When an O atom (bonded to 1 In, 2 Ga and 1 Zn; 2.46 Å from the defect) at interstitial H (charge -1; as H on metal; nearest metals Ga at 1.6 Å, Zn at 2.0 Å, Ga at 2.6 Å, Zn at 3.1 Å and In at 3.2 Å) in low-density a-InGaZnO4 model with ρ = 5.53 g·cm⁻³ is calculated with DFT (r2SCAN) (remark: such values missed their lab check; a learned potential made the glass; usually not the lowest form at this charge), the ¹⁷O C_Q is -1.83 MHz and the EFG asymmetry parameter η is 0.59. We ran ωB97M-V//r²SCAN+rVV10 on the reaction O-[C4H12NSi]* + Ru(EtCp)(NC4H4) → O-Ru(NC4H4)* + [C4H12NSi]EtCp (Ru(EtCp)(NC4H4) = (ethylcyclopentadienyl)(pyrrolyl)ruthenium) at a full inhibitor layer of bis(dimethylamino)dimethylsilane (bound by SiMe2(NMe2)2 + H* → SiC4H12N* + C2H7N; 2.1 per nm²) on amorphous SiO2 surface with an OH density of 4.1 nm⁻² (1.45 nm² of surface per supercell) (remark: not checked against measurements; a higher saddle may lie on the way; from a constrained structure, not a true saddle; one patch of a glass that a learned potential made; the slab has a lower form) and found that its TS energy relative to separated reactants is 3.09 eV and its activation energy E_a referenced to the adsorbed state is 3.91 eV.